1. tetragonal GaFe₇ (space group I4/mmm): PBEsol+DMFT largest lasting moment of a d shell in the paramagnet 2.337 μB, largest instantaneous moment of a d shell 2.624 μB
2. trigonal NiRuBaO₆ (space group P312): PBEsol+DMFT largest lasting moment of a d shell in the paramagnet 1.102 μB, largest instantaneous moment of a d shell 1.930 μB
3. hexagonal Co₃HoB₂ (space group P6/mmm), +3% [112̄0] uniaxial strain, lateral dimensions fixed: PBEsol+DMFT largest lasting moment of a d shell in the paramagnet 0.160 μB, largest instantaneous moment of a d shell 1.425 μB, mass enhancement of the quasiparticles 1.336
4. orthorhombic Co₂Pt (space group Cmcm): PBEsol+DMFT largest lasting moment of a d shell in the paramagnet 1.213 μB, largest instantaneous moment of a d shell 1.772 μB, mass enhancement of the quasiparticles 2.902
5. rhombohedral AuNiIrBa (space group R3m): PBEsol+DMFT largest lasting moment of a d shell in the paramagnet 0.185 μB, largest instantaneous moment of a d shell 1.000 μB, mass enhancement of the quasiparticles 1.322
6. orthorhombic Rh₂BaGeP (space group Fmm2): PBEsol+DMFT largest lasting moment of a d shell in the paramagnet 0.041 μB, largest instantaneous moment of a d shell 1.189 μB, mass enhancement of the quasiparticles 1.043
7. tetragonal Al₄Ir₆VTa (space group I4/mmm): PBEsol+DMFT largest lasting moment of a d shell in the paramagnet 0.605 μB, largest instantaneous moment of a d shell 1.972 μB, mass enhancement of the quasiparticles 1.300
8. cubic GaV₆Sb (space group Pm3̄), constrained to the V₆SnSb lattice: PBEsol+DMFT largest lasting moment of a d shell in the paramagnet 0.433 μB, largest instantaneous moment of a d shell 1.962 μB, mass enhancement of the quasiparticles 1.435
9. orthorhombic VSnGe₂ (space group Pmc2₁): PBEsol+DMFT largest lasting moment of a d shell in the paramagnet 0.495 μB, largest instantaneous moment of a d shell 1.956 μB, mass enhancement of the quasiparticles 1.391
10. orthorhombic titanium monoaluminide (space group Pnma): PBEsol+DMFT largest lasting moment of a d shell in the paramagnet 0.161 μB, largest instantaneous moment of a d shell 1.672 μB, mass enhancement of the quasiparticles 1.206
11. Zr2MnVPt4 (space group Cmmm): PBEsol+DMFT largest lasting moment of a d shell in the paramagnet 3.617 μB, largest instantaneous moment of a d shell 3.750 μB
12. tetragonal Ag₂NiSi (space group I4/mmm): PBEsol+DMFT largest lasting moment of a d shell in the paramagnet 0.090 μB, largest instantaneous moment of a d shell 0.964 μB, mass enhancement of the quasiparticles 1.262
13. trigonal MoRbTeO₆ (space group P312), uniaxially strained by -1% along [0001]: PBEsol+DMFT largest lasting moment of a d shell in the paramagnet 0.375 μB, largest instantaneous moment of a d shell 1.594 μB, mass enhancement of the quasiparticles 1.591
14. tetragonal Mn₈Pd (space group I4/mmm), constrained to the PdNi₈ lattice: PBEsol+DMFT largest lasting moment of a d shell in the paramagnet 0.738 μB, largest instantaneous moment of a d shell 2.215 μB, mass enhancement of the quasiparticles 1.814
15. monoclinic molybdenum(III) bromide (space group C2/m): PBEsol+DMFT largest lasting moment of a d shell in the paramagnet 2.814 μB, largest instantaneous moment of a d shell 3.034 μB
16. orthorhombic AlFe₂Zr₂ (space group Immm): PBEsol+DMFT largest lasting moment of a d shell in the paramagnet 0.345 μB, largest instantaneous moment of a d shell 1.808 μB, mass enhancement of the quasiparticles 1.297